{"compound": "Mo((CH3)3CN)2(N(CH3)2)2* → Mo((CH3)3CN)(N(CH3)2)2* + (CH3)3CN* on Mo(321) with 5.4 CO/nm² preadsorbed", "system": "1.67 nm² cell", "method": "optB88-vdW//rev-vdW-DF2", "remark": "the same calculation in rev-vdW-DF2 missed its lab check on clean surfaces' barriers; the barrier may be far too high, as the path may not begin at the reactant's lowest pose; the layer rearranges into a higher form than its reference, and a lower one may exist; the clean surface's value is doubtful", "difference in gas-referenced transition-state energy between the covered and clean surfaces (covered − clean) [eV]": 1.55}